Calculated properties

Calculations on polycrystalline Cu containing 0.15% Zr (grain size 200 nm, Σ5(310) boundaries) with PBE segregation energy in McLean's isotherm yield a grain-interior solute concentration of 0.093 at%.
With PBE segregation energy in McLean's isotherm, we obtain for polycrystalline Cu containing 0.072% Mg (grain size 200 nm, Σ5(310) boundaries) a grain-interior solute concentration of 0.015 at%.
Calculations on copper alloyed with 0.072% boron (Σ5(100) twist GBs, grain size d = 200 nm) with PBE segregation energy in McLean's isotherm yield a grain-interior solute concentration of 0.036 at%.
Calculations on Cu with 0.1% Zr, 200 nm grains and Σ5(310) boundaries with PBE segregation energy in McLean's isotherm yield a grain-interior solute concentration of 0.043 at%.
Calculations on polycrystalline Cu containing 0.088% Zr (grain size 150 nm, Σ5(310) boundaries) with PBE with saddles yield a grain-interior solute concentration of 0.011 at%, an E_segr of -1.63 eV and a log10 of the time-to-failure (TTF) in h of 6.39.
With PBE segregation energy in McLean's isotherm, we obtain for polycrystalline Al containing 0.11% Ca (grain size 200 nm, Σ5(310) boundaries) a grain-interior solute concentration of 0.046 at%.
Calculations on polycrystalline Cu containing 0.102% Ag (grain size 80 nm, Σ5(310) boundaries) with PBE segregation energy in McLean's isotherm yield a grain-interior solute concentration of 0.002 at%.
Calculations on copper alloyed with 0.072% titanium (Σ5(100) twist GBs, grain size d = 120 nm) with PBE segregation energy in McLean's isotherm yield a grain-interior solute concentration of 0.052 at%.
With PBE segregation energy in McLean's isotherm, we obtain for polycrystalline Al containing 0.3% Y (grain size 200 nm, Σ5(310) boundaries) a grain-interior solute concentration of 0.236 at%.
With PBE segregation energy in McLean's isotherm, we obtain for polycrystalline Ag containing 0.15% Sn (grain size 25 nm, Σ5(310) boundaries) a grain-interior solute concentration of 0.107 at%.
Calculations on polycrystalline Ag containing 0.6% Sc (grain size 42 nm, Σ5(310) boundaries) with PBE segregation energy in McLean's isotherm yield a grain-interior solute concentration of 0.291 at%.
Calculations on polycrystalline Cu containing 0.4% Nb (grain size 30 nm, Σ5(310) boundaries) with PBE segregation energy in McLean's isotherm yield a grain-interior solute concentration of 0.017 at%.